First-principles data

Compound	Space group	Case	Theory	Result
orthorhombic PbAl<sub>3</sub>Zn<sub>6</sub>Sr<sub>3</sub>Ge<sub>2</sub>	Fmm2	-	LDA	N(E) within ~0.4 eV of E<sub>F</sub> 0.276 states/eV per atom
monoclinic AuPd<sub>8</sub>Ge<sub>2</sub>	C2/m	-	r2SCAN	N(E) within ~0.4 eV of E<sub>F</sub> 0.428 states/eV per atom
trigonal Nb<sub>3</sub>SnSe<sub>6</sub>Te<sub>2</sub>	P3m1	external pressure of 4.5 GPa	vdW-DF-cx	N(E) within ~0.4 eV of E<sub>F</sub> 0.573 states/eV per atom
orthorhombic CdZn<sub>4</sub>Hf<sub>6</sub>Si	Cmmm	-	HSE06	N(E) within ~0.4 eV of E<sub>F</sub> 0.600 states/eV per atom
orthorhombic Ni<sub>3</sub>CoHf<sub>4</sub>Si<sub>4</sub>	Pmm2	-	HISS	N(E) within ~0.4 eV of E<sub>F</sub> 0.206 states/eV per atom
FeSnPb<sub>2</sub>O<sub>6</sub>	R-3	R-3 ordering, 100% unlike pairs	rVV10	N(E) within ~0.4 eV of E<sub>F</sub> 0.365 states/eV per atom; spin polarisation near the Fermi level -96.15 %; highest spin moment of any atom 1.619 Bohr magnetons
tetragonal Zn<sub>3</sub>Pt<sub>12</sub>Cr	P4/mmm	-1% (001) biaxial strain	HSE06	N(E) within ~0.4 eV of E<sub>F</sub> 0.589 states/eV per atom; spin polarisation near the Fermi level 4.67 %; highest spin moment of any atom 3.094 Bohr magnetons; elastic strain energy 2.404 meV/atom; mean in-plane normal stress in the tension-positive convention -2.906 GPa
cubic La<sub>3</sub>LuO	Pm-3m	-	LDA (VWN)	N(E) within ~0.4 eV of E<sub>F</sub> 0.936 states/eV per atom